Relaxed structures from a DFT study of Ni(iPr-dad)2 adsorbed on Ni/Si-terminated NiSi(111) precovered with 2.6 H per nm²

They can include metastable forms and reference structures, such as a clean host or a free molecule. Learned potentials proposed many of the starting structures, and made any amorphous part.

A slab (C16H36N4Ni57Si64, net moment 1 μB), relaxed in rev-vdW-DF2 with the first 68 atoms held:
177
Lattice="12.7812 0 0 -2.3901 12.0786 0 0 0 30" pbc="T T F"
Si 12.391 1.375 6
Si 5.402 4.395 6
Si 11.195 7.415 6
Si 4.207 10.434 6
Ni 7.761 0.351 6.214
Ni 0.773 3.371 6.214
Ni 6.566 6.391 6.214
Ni -0.422 9.41 6.214
Si 2.795 2.331 6.349
Si 8.588 5.351 6.349
Si 1.6 8.37 6.349
Si 7.393 11.39 6.349
Si 8.068 2.721 6.425
Si 1.08 5.741 6.425
Si 6.873 8.76 6.425
Si -0.115 11.78 6.425
Ni 10.09 1.681 6.56
Ni 3.102 4.701 6.56
Ni 8.895 7.721 6.56
Ni 1.907 10.74 6.56
Si 5.46 0.657 6.774
Si 11.253 3.677 6.774
Si 4.265 6.697 6.774
Si 10.058 9.716 6.774
Ni 4.741 2.824 7.511
Ni 10.534 5.844 7.511
Ni 3.546 8.863 7.511
Ni 9.339 11.883 7.511
Ni 1.213 1.257 7.78
Ni 7.007 4.277 7.78
Ni 0.018 7.296 7.78
Ni 5.811 10.316 7.78
Si 7.483 0.404 8.517
Si 0.494 3.424 8.517
Si 6.288 6.443 8.517
Si -0.701 9.463 8.517
Ni 8.646 2.4 8.731
Ni 1.658 5.42 8.731
Ni 7.451 8.439 8.731
Ni 0.463 11.459 8.731
Si 10.668 1.36 8.866
Si 3.16 1.75 8.942
Si 3.68 4.379 8.866
Si 8.953 4.77 8.942
Si 9.473 7.399 8.866
Si 1.965 7.789 8.942
Si 2.485 10.419 8.866
Si 7.758 10.809 8.942
Ni 5.182 0.71 9.077
Ni 10.975 3.73 9.077
Ni 3.987 6.749 9.077
Ni 9.78 9.769 9.077
Si 6.345 2.706 9.291
Si -0.643 5.725 9.291
Si 5.15 8.745 9.291
Si -1.838 11.765 9.291
Ni -0.167 1.853 10.028
Ni 5.627 4.873 10.028
Ni -1.362 7.892 10.028
Ni 4.432 10.912 10.028
Ni 9.087 0.286 10.296
Ni 2.099 3.305 10.296
Ni 7.892 6.325 10.296
Ni 0.903 9.345 10.296
Si 8.368 2.453 11.033
Si 1.38 5.472 11.033
Si 7.173 8.492 11.033
Si 0.185 11.512 11.033
Ni 3.737 1.441 11.231
Ni 9.516 4.467 11.26
Ni 2.51 7.487 11.275
Ni 8.333 10.506 11.278
Si 5.753 0.371 11.425
Si 11.021 0.798 11.422
Si 11.526 3.384 11.441
Si 4.54 6.413 11.427
Si 9.834 6.822 11.442
Si 10.374 9.446 11.393
Si 4.039 3.812 11.471
Ni -0.952 5.732 11.523
Si 2.834 9.851 11.482
Ni 6.058 2.746 11.584
Ni 4.856 8.782 11.589
Ni -2.121 11.807 11.575
Si 1.46 1.713 11.725
Si 7.235 4.734 11.762
Si 6.032 10.776 11.755
Si 0.214 7.767 11.86
Ni 7.697 0.888 12.571
Ni 6.495 6.912 12.575
Ni -0.465 9.966 12.626
Ni 0.638 3.91 12.662
Ni 9.939 2.335 12.826
Ni 8.724 8.351 12.814
Ni 2.931 5.363 12.853
Ni 1.759 11.414 12.872
Ni 11.467 0.391 13.615
Si 3.375 1.383 13.606
Ni 10.33 6.443 13.642
Ni 4.501 3.456 13.685
Si 9.171 4.365 13.669
Si 2.216 7.44 13.662
Ni 3.338 9.499 13.715
Si 7.943 10.399 13.658
Si -0.341 5.618 13.783
Ni 1.023 1.526 13.859
Ni 6.825 4.596 13.925
Si 10.665 8.824 13.865
Ni 5.638 10.647 13.925
Si -1.817 11.355 13.916
Si 6.446 2.334 13.959
Si 4.894 5.817 13.986
Si 5.277 8.37 13.951
Si 3.725 11.886 13.978
Si 11.845 2.688 14.083
Si 2.272 3.536 14.245
Ni -0.07 7.843 14.165
Si 9.287 0.59 14.25
Si 8.096 6.583 14.263
Si 1.204 9.755 14.421
H 11.64 3.282 15.459
H 9.071 0.934 15.7
H 2.033 3.727 15.716
H 7.83 6.916 15.712
H -0.626 11.366 15.916
H 4.188 0.203 16.039
C -0.151 8.671 16.101
H -1.201 8.955 16.24
H 3.061 5.718 16.284
N 0.787 9.823 16.253
H 3.939 11.093 16.545
H -0.423 6.605 16.744
C 0.098 11.079 16.713
C 0.241 7.476 16.804
H 6.358 10.667 16.785
C 3.472 0.15 16.873
H 2.923 1.104 16.902
H 7.623 0.952 17.131
H 0.663 4.717 17.062
H 5.417 9.217 17.211
C 3.231 5.907 17.354
H 3.921 6.76 17.445
N 1.358 7.453 17.477
C 5.648 10.249 17.515
C 4.375 11.1 17.56
H 4.038 0.04 17.808
H 3.709 5.016 17.79
C 7.061 0.472 17.944
Ni 2.085 9.17 17.872
H -1.448 10.093 17.933
C -0.7 10.896 17.998
H 6.135 1.045 18.097
C 0.946 5.037 18.075
C 1.909 6.221 18.061
H -1.238 11.832 18.215
N 3.392 10.428 18.421
H 6.129 10.227 18.506
H 1.432 4.18 18.564
H 0.025 5.27 18.635
H -0.019 10.679 18.833
H 7.678 0.546 18.853
H 2.158 6.474 19.104
C 3.376 10.713 19.714
H 0.32 7.588 19.799
N 1.704 9.121 19.807
H 4.034 11.46 20.16
H -0.931 9.615 20.486
C 2.468 9.957 20.487
C 0.777 8.249 20.552
H 2.38 6.879 21.145
C -0.35 9.045 21.221
C 1.508 7.383 21.587
H 2.423 10.05 21.577
H -1.034 8.357 21.739
H 0.828 6.615 21.983
H 0.053 9.748 21.966
H 1.861 7.988 22.435

A slab (C16H36N4Ni57Si64, net moment 0.9 μB), relaxed in rev-vdW-DF2 with the first 68 atoms held:
177
Lattice="12.7812 0 0 -2.3901 12.0786 0 0 0 30" pbc="T T F"
Si 12.391 1.375 6
Si 5.402 4.395 6
Si 11.195 7.415 6
Si 4.207 10.434 6
Ni 7.761 0.351 6.214
Ni 0.773 3.371 6.214
Ni 6.566 6.391 6.214
Ni -0.422 9.41 6.214
Si 2.795 2.331 6.349
Si 8.588 5.351 6.349
Si 1.6 8.37 6.349
Si 7.393 11.39 6.349
Si 8.068 2.721 6.425
Si 1.08 5.741 6.425
Si 6.873 8.76 6.425
Si -0.115 11.78 6.425
Ni 10.09 1.681 6.56
Ni 3.102 4.701 6.56
Ni 8.895 7.721 6.56
Ni 1.907 10.74 6.56
Si 5.46 0.657 6.774
Si 11.253 3.677 6.774
Si 4.265 6.697 6.774
Si 10.058 9.716 6.774
Ni 4.741 2.824 7.511
Ni 10.534 5.844 7.511
Ni 3.546 8.863 7.511
Ni 9.339 11.883 7.511
Ni 1.213 1.257 7.78
Ni 7.007 4.277 7.78
Ni 0.018 7.296 7.78
Ni 5.811 10.316 7.78
Si 7.483 0.404 8.517
Si 0.494 3.424 8.517
Si 6.288 6.443 8.517
Si -0.701 9.463 8.517
Ni 8.646 2.4 8.731
Ni 1.658 5.42 8.731
Ni 7.451 8.439 8.731
Ni 0.463 11.459 8.731
Si 10.668 1.36 8.866
Si 3.16 1.75 8.942
Si 3.68 4.379 8.866
Si 8.953 4.77 8.942
Si 9.473 7.399 8.866
Si 1.965 7.789 8.942
Si 2.485 10.419 8.866
Si 7.758 10.809 8.942
Ni 5.182 0.71 9.077
Ni 10.975 3.73 9.077
Ni 3.987 6.749 9.077
Ni 9.78 9.769 9.077
Si 6.345 2.706 9.291
Si -0.643 5.725 9.291
Si 5.15 8.745 9.291
Si -1.838 11.765 9.291
Ni -0.167 1.853 10.028
Ni 5.627 4.873 10.028
Ni -1.362 7.892 10.028
Ni 4.432 10.912 10.028
Ni 9.087 0.286 10.296
Ni 2.099 3.305 10.296
Ni 7.892 6.325 10.296
Ni 0.903 9.345 10.296
Si 8.368 2.453 11.033
Si 1.38 5.472 11.033
Si 7.173 8.492 11.033
Si 0.185 11.512 11.033
Ni 3.745 1.451 11.255
Ni 9.523 4.458 11.258
Ni 2.524 7.48 11.253
Ni 8.315 10.517 11.29
Si 5.76 0.371 11.417
Si 11.017 0.806 11.441
Si 11.543 3.401 11.416
Si 10.329 9.421 11.434
Si 4.022 3.815 11.492
Ni -0.968 5.763 11.509
Si 4.512 6.385 11.47
Si 9.815 6.831 11.474
Ni 4.853 8.756 11.546
Si 2.852 9.829 11.459
Ni 6.046 2.754 11.595
Ni -2.121 11.793 11.591
Si 1.466 1.697 11.699
Si 7.25 4.727 11.744
Si 0.243 7.742 11.755
Si 6.015 10.776 11.768
Ni 7.692 0.904 12.583
Ni 0.692 3.873 12.613
Ni -0.497 9.92 12.561
Ni 6.44 6.9 12.652
Ni 1.762 11.367 12.813
Ni 10.005 2.372 12.889
Ni 2.915 5.318 12.904
Ni 8.71 8.357 12.853
Ni 11.471 0.381 13.63
Si 2.178 7.407 13.647
Si 3.389 1.289 13.661
Si 9.17 4.369 13.674
Si -0.392 5.525 13.729
Ni 10.319 6.444 13.687
Ni 3.365 9.468 13.672
Si 7.921 10.416 13.669
Ni 1.08 1.343 13.815
Ni 4.387 3.391 13.758
Si 5.445 8.556 13.839
Si 6.372 2.312 13.938
Ni 6.817 4.54 13.887
Ni -0.155 7.721 13.927
Si 12.021 2.684 14.025
Si 10.652 8.803 14.02
Ni 5.63 10.766 13.953
Si -1.866 11.232 13.967
Si 3.67 11.872 13.978
Si 4.863 5.704 14.084
Si 9.287 0.648 14.28
Si 8.069 6.56 14.277
Si 1.127 9.653 14.261
Si 2.121 3.393 14.378
H 4.71 6.413 15.408
H 9.039 0.992 15.735
H 1.413 5.696 15.672
H 7.82 6.843 15.739
H 0.884 9.991 15.712
C -0.241 3.247 15.925
N 1.213 3.607 16.075
H 11.882 4.101 16.13
H 4.542 1.925 16.267
H 11.073 1.783 16.628
H 3.588 4.65 16.589
C 1.437 5.036 16.562
H 8.791 11.456 16.64
C 12.127 2.085 16.715
H 6.886 2.163 16.783
H -1.403 10.911 16.815
H 3.43 11.901 16.792
H -0.567 5.83 17.016
C 2.822 5.165 17.187
H 3.098 6.23 17.237
H 1.694 11.734 17.151
C 4.847 1.698 17.304
C 5.005 0.18 17.441
N 0.195 1.404 17.406
H 6.03 3.52 17.548
C 0.364 5.539 17.524
C 6.164 2.428 17.571
Ni 1.893 2.266 17.671
C 8.845 11.671 17.719
C -1.461 11.199 17.877
H 10.409 0.27 17.98
H 0.743 6.441 18.029
C 12.603 0.151 18.098
N 3.726 2.132 18.156
H 2.835 4.747 18.204
H -0.485 11.611 18.175
H 0.136 4.784 18.29
H 8.681 10.727 18.26
H 6.615 2.14 18.533
H -1.661 10.293 18.469
H 2.859 11.994 18.483
H 12.594 0.403 19.172
C 3.984 2.421 19.422
N 1.694 2.698 19.599
H -0.364 2.871 19.684
H 4.994 2.413 19.835
C 2.856 2.706 20.222
H 0.67 5.104 20.325
C 0.476 2.924 20.398
H 0.373 0.829 21.037
C 0.472 4.311 21.055
H 2.952 2.9 21.295
C 0.282 1.837 21.464
H -0.506 4.503 21.52
H 1.236 4.372 21.844
H 12.069 1.931 21.925
H 1.033 1.934 22.262

A slab (C16H36N4Ni57Si64), relaxed in rev-vdW-DF2 with the first 68 atoms held:
177
Lattice="12.7812 0 0 -2.3901 12.0786 0 0 0 30" pbc="T T F"
Si 12.391 1.375 6
Si 5.402 4.395 6
Si 11.195 7.415 6
Si 4.207 10.434 6
Ni 7.761 0.351 6.214
Ni 0.773 3.371 6.214
Ni 6.566 6.391 6.214
Ni -0.422 9.41 6.214
Si 2.795 2.331 6.349
Si 8.588 5.351 6.349
Si 1.6 8.37 6.349
Si 7.393 11.39 6.349
Si 8.068 2.721 6.425
Si 1.08 5.741 6.425
Si 6.873 8.76 6.425
Si -0.115 11.78 6.425
Ni 10.09 1.681 6.56
Ni 3.102 4.701 6.56
Ni 8.895 7.721 6.56
Ni 1.907 10.74 6.56
Si 5.46 0.657 6.774
Si 11.253 3.677 6.774
Si 4.265 6.697 6.774
Si 10.058 9.716 6.774
Ni 4.741 2.824 7.511
Ni 10.534 5.844 7.511
Ni 3.546 8.863 7.511
Ni 9.339 11.883 7.511
Ni 1.213 1.257 7.78
Ni 7.007 4.277 7.78
Ni 0.018 7.296 7.78
Ni 5.811 10.316 7.78
Si 7.483 0.404 8.517
Si 0.494 3.424 8.517
Si 6.288 6.443 8.517
Si -0.701 9.463 8.517
Ni 8.646 2.4 8.731
Ni 1.658 5.42 8.731
Ni 7.451 8.439 8.731
Ni 0.463 11.459 8.731
Si 10.668 1.36 8.866
Si 3.16 1.75 8.942
Si 3.68 4.379 8.866
Si 8.953 4.77 8.942
Si 9.473 7.399 8.866
Si 1.965 7.789 8.942
Si 2.485 10.419 8.866
Si 7.758 10.809 8.942
Ni 5.182 0.71 9.077
Ni 10.975 3.73 9.077
Ni 3.987 6.749 9.077
Ni 9.78 9.769 9.077
Si 6.345 2.706 9.291
Si -0.643 5.725 9.291
Si 5.15 8.745 9.291
Si -1.838 11.765 9.291
Ni -0.167 1.853 10.028
Ni 5.627 4.873 10.028
Ni -1.362 7.892 10.028
Ni 4.432 10.912 10.028
Ni 9.087 0.286 10.296
Ni 2.099 3.305 10.296
Ni 7.892 6.325 10.296
Ni 0.903 9.345 10.296
Si 8.368 2.453 11.033
Si 1.38 5.472 11.033
Si 7.173 8.492 11.033
Si 0.185 11.512 11.033
Ni 3.719 1.446 11.266
Ni 9.514 4.47 11.274
Ni 2.527 7.483 11.261
Ni 8.322 10.503 11.266
Si 5.737 0.371 11.421
Si 11.534 3.388 11.429
Si 4.55 6.411 11.43
Si 10.342 9.434 11.426
Si 11.024 0.787 11.464
Si 4.034 3.81 11.465
Si 9.824 6.838 11.45
Si 2.839 9.847 11.469
Ni 6.053 2.745 11.583
Ni -0.937 5.762 11.572
Ni 4.861 8.783 11.587
Ni -2.129 11.803 11.584
Si 1.436 1.716 11.764
Si 7.224 4.739 11.763
Si 0.242 7.757 11.767
Si 6.037 10.774 11.76
Ni 7.685 0.876 12.554
Ni 0.7 3.893 12.564
Ni 6.489 6.922 12.581
Ni -0.503 9.939 12.582
Ni 9.929 2.341 12.834
Ni 2.942 5.362 12.836
Ni 8.744 8.385 12.846
Ni 1.743 11.404 12.841
Ni 10.282 6.448 13.649
Ni 11.478 0.425 13.68
Si 3.352 1.368 13.664
Ni 4.491 3.443 13.681
Si 9.145 4.378 13.669
Si 2.178 7.413 13.655
Ni 3.3 9.49 13.687
Si 7.958 10.426 13.662
Ni 1.018 1.586 13.933
Si 6.436 2.319 13.938
Ni 6.811 4.595 13.93
Si -0.565 5.325 13.911
Ni -0.168 7.608 13.938
Ni 5.621 10.63 13.923
Si -1.739 11.396 13.943
Si 11.869 2.799 14.011
Si 4.879 5.815 14.009
Si 5.234 8.359 13.957
Si 10.675 8.838 14.032
Si 3.699 11.86 13.98
Si 9.245 0.578 14.247
Si 2.27 3.6 14.267
Si 8.071 6.612 14.262
Si 1.077 9.642 14.265
H 8.935 0.901 15.687
H 2.001 3.934 15.717
H 7.817 6.925 15.719
H 0.787 9.941 15.722
H -0.086 7.295 16.056
H 11.188 0.107 16.413
H 4.716 1.344 16.462
H 10.11 7.651 16.559
H 2.432 11.659 16.733
H 8.95 9.948 16.794
H 2.491 0.409 16.992
C 10.611 8.516 17
C 4.617 0.548 17.216
H -0.104 5.126 17.208
H 11.041 5.808 17.162
H 1.931 6.645 17.152
C -0.12 7.29 17.187
C 9.962 9.765 17.165
H 1.737 8.406 17.362
C 11.167 0.23 17.505
N -0.942 8.453 17.522
C -0.735 5.946 17.586
C 1.327 7.425 17.642
H 0.468 0.649 17.694
H 10.897 1.277 17.71
H 2.932 2.71 17.72
C 3.209 0.567 17.814
N -2.112 10.675 17.815
H 7.982 11.668 17.921
H 5.381 0.718 17.99
C 10.135 12.01 18.122
C 2.908 1.915 18.48
Ni -0.458 10.012 18.455
H -0.804 5.854 18.682
H 1.437 7.305 18.73
N 0.646 11.502 18.727
H 1.917 1.918 18.954
H 3.658 2.16 19.247
C 12.496 0.122 19.643
C 1.359 11.447 19.849
H 12.198 1.152 19.89
H -0.241 7.434 20.036
H 4.44 0.161 20.146
N 0.3 9.422 20.064
H 9.374 11.511 20.093
H -1.692 11.999 20.088
H 10.527 8.792 20.467
C 1.162 10.277 20.606
C -0.174 8.236 20.788
C -1.597 8.499 21.297
H 1.779 7.621 21.55
H 1.659 10.095 21.559
H 10.774 7.595 21.771
C 0.749 7.762 21.909
H -1.591 9.313 22.039
H 0.386 6.797 22.29
H 0.764 8.465 22.755

A slab (C16H36N4Ni57Si64, net moment 1 μB), relaxed in rev-vdW-DF2 with the first 68 atoms held:
177
Lattice="12.7812 0 0 -2.3901 12.0786 0 0 0 30" pbc="T T F"
Si 12.391 1.375 6
Si 5.402 4.395 6
Si 11.195 7.415 6
Si 4.207 10.434 6
Ni 7.761 0.351 6.214
Ni 0.773 3.371 6.214
Ni 6.566 6.391 6.214
Ni -0.422 9.41 6.214
Si 2.795 2.331 6.349
Si 8.588 5.351 6.349
Si 1.6 8.37 6.349
Si 7.393 11.39 6.349
Si 8.068 2.721 6.425
Si 1.08 5.741 6.425
Si 6.873 8.76 6.425
Si -0.115 11.78 6.425
Ni 10.09 1.681 6.56
Ni 3.102 4.701 6.56
Ni 8.895 7.721 6.56
Ni 1.907 10.74 6.56
Si 5.46 0.657 6.774
Si 11.253 3.677 6.774
Si 4.265 6.697 6.774
Si 10.058 9.716 6.774
Ni 4.741 2.824 7.511
Ni 10.534 5.844 7.511
Ni 3.546 8.863 7.511
Ni 9.339 11.883 7.511
Ni 1.213 1.257 7.78
Ni 7.007 4.277 7.78
Ni 0.018 7.296 7.78
Ni 5.811 10.316 7.78
Si 7.483 0.404 8.517
Si 0.494 3.424 8.517
Si 6.288 6.443 8.517
Si -0.701 9.463 8.517
Ni 8.646 2.4 8.731
Ni 1.658 5.42 8.731
Ni 7.451 8.439 8.731
Ni 0.463 11.459 8.731
Si 10.668 1.36 8.866
Si 3.16 1.75 8.942
Si 3.68 4.379 8.866
Si 8.953 4.77 8.942
Si 9.473 7.399 8.866
Si 1.965 7.789 8.942
Si 2.485 10.419 8.866
Si 7.758 10.809 8.942
Ni 5.182 0.71 9.077
Ni 10.975 3.73 9.077
Ni 3.987 6.749 9.077
Ni 9.78 9.769 9.077
Si 6.345 2.706 9.291
Si -0.643 5.725 9.291
Si 5.15 8.745 9.291
Si -1.838 11.765 9.291
Ni -0.167 1.853 10.028
Ni 5.627 4.873 10.028
Ni -1.362 7.892 10.028
Ni 4.432 10.912 10.028
Ni 9.087 0.286 10.296
Ni 2.099 3.305 10.296
Ni 7.892 6.325 10.296
Ni 0.903 9.345 10.296
Si 8.368 2.453 11.033
Si 1.38 5.472 11.033
Si 7.173 8.492 11.033
Si 0.185 11.512 11.033
Ni 2.526 7.486 11.245
Ni 8.335 10.5 11.246
Ni 3.719 1.444 11.257
Ni 9.517 4.474 11.289
Si 5.733 0.365 11.43
Si 11.534 3.379 11.426
Si 4.563 6.429 11.41
Si 9.835 6.836 11.404
Si 11.025 0.782 11.464
Si 4.038 3.81 11.456
Si 10.369 9.436 11.451
Si 2.829 9.852 11.498
Ni -2.137 11.787 11.536
Ni 6.054 2.738 11.583
Ni -0.94 5.742 11.551
Ni 4.858 8.795 11.591
Si 1.429 1.715 11.753
Si 7.222 4.737 11.768
Si 0.237 7.756 11.846
Si 6.049 10.774 11.751
Ni 7.693 0.883 12.566
Ni 0.69 3.925 12.567
Ni 6.5 6.926 12.582
Ni 9.93 2.334 12.832
Ni 2.96 5.384 12.814
Ni 8.739 8.357 12.788
Ni -0.522 9.949 12.753
Ni 1.73 11.41 12.898
Si 3.345 1.418 13.629
Ni 10.296 6.42 13.589
Si 2.232 7.429 13.623
Si 7.975 10.407 13.64
Ni 11.532 0.427 13.67
Ni 4.511 3.47 13.67
Si 9.143 4.367 13.677
Ni 3.329 9.506 13.734
Si -1.579 11.618 13.815
Ni 1.021 1.738 13.927
Ni 6.827 4.61 13.945
Si -0.506 5.404 13.894
Ni 5.64 10.66 13.91
Si 6.447 2.338 13.95
Si 11.838 2.85 14.014
Si 4.902 5.833 13.971
Si 5.29 8.397 13.957
Si 10.64 8.708 14.033
Si 3.713 11.89 13.97
Ni -0.065 7.687 14.121
Si 9.302 0.565 14.241
Si 2.299 3.67 14.242
Si 8.103 6.632 14.263
Si 1.175 9.656 14.421
H 10.254 9.295 15.37
H 9.081 0.907 15.691
H 2.043 3.99 15.688
H 7.85 6.978 15.711
H -0.842 10.947 15.902
H 3.851 0.074 16.029
C 0.011 8.318 16.118
H -1.056 8.419 16.344
N 0.765 9.61 16.257
H 3.489 5.564 16.388
H 3.87 11.229 16.498
C -0.088 10.765 16.704
H 0.123 6.237 16.763
C 0.625 7.212 16.815
H 6.308 10.978 16.829
H 2.476 0.833 16.861
C 0.747 12.03 16.857
H 7.412 1.195 17.032
H 4.324 6.875 17.259
H 5.447 9.491 17.294
C 3.721 5.963 17.386
H 1.297 4.522 17.471
N 1.729 7.379 17.482
C 4.275 11.313 17.523
C 5.602 10.548 17.555
C 6.842 0.719 17.842
Ni 2.175 9.2 17.847
H 1.312 12.005 17.8
H 5.87 1.23 17.916
H 4.324 5.213 17.921
H -1.5 9.601 17.929
C -0.866 10.497 17.986
C 2.434 6.272 18.152
H -1.525 11.357 18.183
C 1.588 5.026 18.404
N 3.319 10.607 18.384
H 6.049 10.602 18.561
H 7.403 0.883 18.775
H -0.168 10.389 18.827
H 2.177 4.306 18.992
H 0.674 5.263 18.971
H 2.736 6.686 19.127
C 3.236 10.938 19.663
H 0.569 7.478 19.81
N 1.764 9.161 19.786
H 3.803 11.766 20.096
C 2.397 10.113 20.445
H -0.918 9.34 20.508
C 0.95 8.197 20.552
H 2.711 7.031 21.141
C -0.256 8.853 21.234
H 2.309 10.246 21.528
C 1.792 7.437 21.586
H -0.839 8.089 21.769
H 1.212 6.601 22.005
H 0.067 9.606 21.969
H 2.082 8.095 22.419

A slab (C16H36N4Ni57Si64), relaxed in rev-vdW-DF2 with the first 68 atoms held:
177
Lattice="12.7812 0 0 -2.3901 12.0786 0 0 0 30" pbc="T T F"
Si 12.391 1.375 6
Si 5.402 4.395 6
Si 11.195 7.415 6
Si 4.207 10.434 6
Ni 7.761 0.351 6.214
Ni 0.773 3.371 6.214
Ni 6.566 6.391 6.214
Ni -0.422 9.41 6.214
Si 2.795 2.331 6.349
Si 8.588 5.351 6.349
Si 1.6 8.37 6.349
Si 7.393 11.39 6.349
Si 8.068 2.721 6.425
Si 1.08 5.741 6.425
Si 6.873 8.76 6.425
Si -0.115 11.78 6.425
Ni 10.09 1.681 6.56
Ni 3.102 4.701 6.56
Ni 8.895 7.721 6.56
Ni 1.907 10.74 6.56
Si 5.46 0.657 6.774
Si 11.253 3.677 6.774
Si 4.265 6.697 6.774
Si 10.058 9.716 6.774
Ni 4.741 2.824 7.511
Ni 10.534 5.844 7.511
Ni 3.546 8.863 7.511
Ni 9.339 11.883 7.511
Ni 1.213 1.257 7.78
Ni 7.007 4.277 7.78
Ni 0.018 7.296 7.78
Ni 5.811 10.316 7.78
Si 7.483 0.404 8.517
Si 0.494 3.424 8.517
Si 6.288 6.443 8.517
Si -0.701 9.463 8.517
Ni 8.646 2.4 8.731
Ni 1.658 5.42 8.731
Ni 7.451 8.439 8.731
Ni 0.463 11.459 8.731
Si 10.668 1.36 8.866
Si 3.16 1.75 8.942
Si 3.68 4.379 8.866
Si 8.953 4.77 8.942
Si 9.473 7.399 8.866
Si 1.965 7.789 8.942
Si 2.485 10.419 8.866
Si 7.758 10.809 8.942
Ni 5.182 0.71 9.077
Ni 10.975 3.73 9.077
Ni 3.987 6.749 9.077
Ni 9.78 9.769 9.077
Si 6.345 2.706 9.291
Si -0.643 5.725 9.291
Si 5.15 8.745 9.291
Si -1.838 11.765 9.291
Ni -0.167 1.853 10.028
Ni 5.627 4.873 10.028
Ni -1.362 7.892 10.028
Ni 4.432 10.912 10.028
Ni 9.087 0.286 10.296
Ni 2.099 3.305 10.296
Ni 7.892 6.325 10.296
Ni 0.903 9.345 10.296
Si 8.368 2.453 11.033
Si 1.38 5.472 11.033
Si 7.173 8.492 11.033
Si 0.185 11.512 11.033
Ni 3.721 1.444 11.263
Ni 9.515 4.464 11.266
Ni 2.528 7.483 11.262
Ni 8.319 10.506 11.264
Si 5.742 0.372 11.425
Si 11.537 3.39 11.432
Si 4.546 6.408 11.431
Si 10.337 9.433 11.416
Si 11.022 0.79 11.466
Si 4.035 3.809 11.466
Si 9.829 6.827 11.464
Si 2.838 9.846 11.474
Ni 6.055 2.743 11.585
Ni -0.932 5.763 11.587
Ni 4.858 8.783 11.588
Ni -2.129 11.804 11.584
Si 1.435 1.719 11.761
Si 7.229 4.736 11.762
Si 0.245 7.755 11.758
Si 6.036 10.776 11.757
Ni 7.688 0.879 12.569
Ni 0.695 3.9 12.58
Ni 6.489 6.917 12.57
Ni -0.496 9.936 12.559
Ni 9.928 2.343 12.839
Ni 2.941 5.362 12.842
Ni 8.73 8.381 12.833
Ni 1.742 11.4 12.841
Ni 11.481 0.422 13.68
Si 3.36 1.367 13.658
Ni 4.499 3.446 13.677
Si 9.154 4.388 13.667
Ni 10.284 6.464 13.681
Si 2.161 7.408 13.66
Ni 3.29 9.488 13.699
Si 7.956 10.425 13.665
Ni 1.018 1.573 13.923
Si 6.442 2.325 13.947
Ni 6.815 4.599 13.928
Ni -0.176 7.61 13.921
Si 5.246 8.362 13.94
Ni 5.618 10.636 13.919
Si -1.748 11.377 13.94
Si 11.868 2.795 14.009
Si -0.561 5.338 13.953
Si 4.882 5.82 14.012
Si 10.681 8.836 13.959
Si 3.69 11.864 13.983
Si 9.261 0.574 14.267
Si 2.279 3.585 14.263
Si 8.063 6.615 14.265
Si 1.06 9.639 14.27
H 8.986 0.883 15.718
H 2.02 3.865 15.722
H 7.796 6.938 15.716
H 0.728 9.939 15.711
H 4.471 1.503 16.573
H 3.294 7.162 16.619
H 9.543 8.795 16.578
H 4.128 9.275 16.586
H 2.11 0.393 16.803
H 0.878 6.602 16.817
H -0.831 8.123 16.795
H 3.516 11.767 16.915
H 10.299 6.368 16.957
C 3.234 9.594 17.131
H 10.556 10.132 17.193
C 2.905 10.957 17.323
C 10.161 9.132 17.426
H 1.886 5.342 17.561
C 1.569 6.392 17.648
C 2.783 7.305 17.595
C 4.484 1.565 17.674
C -1.484 8.135 17.685
N 2.399 8.725 17.684
C 2.207 0.5 17.896
C 10.75 6.721 17.897
H 5.532 1.581 18.008
H 4.028 2.528 17.95
N 1.801 11.16 18.02
H 1.773 1.469 18.186
H 11.544 6.017 18.181
C 3.681 0.431 18.306
H 9.508 9.209 18.31
H -0.756 11.772 18.374
H 4.114 5.927 18.617
H 1.032 6.525 18.6
H 9.965 6.697 18.669
C 3.778 6.97 18.711
H 4.661 7.625 18.664
Ni 1.001 9.558 18.663
N -0.65 8.639 18.793
H 3.73 0.543 19.407
H 3.299 7.098 19.695
C -1.118 8.557 20.035
H 10.733 8.04 20.283
N 0.736 9.833 20.503
H 2.359 11.08 20.728
C -0.34 9.23 20.997
C 1.66 10.549 21.394
H 2.988 8.837 21.575
H 2.718 0.177 21.653
H -0.601 9.26 22.058
C 2.475 9.556 22.229
C 0.948 11.587 22.267
H 4.079 0.117 22.806
H 3.231 10.087 22.825
H 1.823 8.997 22.916
H 0.299 11.11 23.017
